PBEsol predicts that a complex of an interstitial Cl atom and a Ti-site vacancy in Ti₅Si₃ (P6₃/mcm) (Ti vacancy at the 6g site) (remark: not checked against measurements; a lower pair with a displaced host atom isn't counted) has a ΔE_f relative to the most stable Cl site (Ti-rich limit set by E_f = 0 for a native defect) of 3.44 eV, a ΔE_f relative to the most stable Cl site (Si-rich limit set by E_f = 0 for a native defect) of 2.02 eV and a formation energy relative to the most stable Cl site, at the midpoint of the chemical potential range of 2.73 eV.